First-principles data

Within r²SCAN, the (001) facet of HgIn14Ge6S28 (P-1) is found to have a VBM depth below vacuum of 5.7 eV.
Within r²SCAN, the (100) facet of CaCu5V2O12 (P21/m) is found to have a VBM depth below vacuum of 6.3 eV.
Within r²SCAN, the (30-4) surface of Zn2Be3Te5 (P21) is found to have a VBM depth below vacuum of 5.6 eV.
The (501) facet of HfSnO4 (P2/m) was studied in r²SCAN, where its VBM depth below vacuum equals 7.7 eV.
The (100) surface of In2Ga3Sb3As2 (Imm2) was studied in r2SCAN+rVV10, where its VBM depth below vacuum equals 4.9 eV.
The (010) facet of lithium indium telluride (Pna21) was studied in r²SCAN, where its VBM depth below vacuum equals 5.8 eV.
The (112) facet of La2CrRuO6 (P21/c) was studied in r²SCAN, where its VBM depth below vacuum equals 4.3 eV.
The (101) facet of aluminium fluoride (P4/nmm) was studied in r²SCAN, where its VBM depth below vacuum equals 9.4 eV.
Within r²SCAN, the (0001) facet of InAl11O17 (P63/mmc) is found to have a VBM depth below vacuum of 5.9 eV.
The (010) facet of KCuZrSe3 (Cmcm) was studied in r²SCAN, where its VBM depth below vacuum equals 2.1 eV.
The (11-1) facet of niobium dioxide (P21/c) was studied in r²SCAN, where its VBM depth below vacuum equals 3.8 eV.
Within r²SCAN, the (210) surface of KLaTeO5 (Pnma) is found to have a VBM depth below vacuum of 5.9 eV.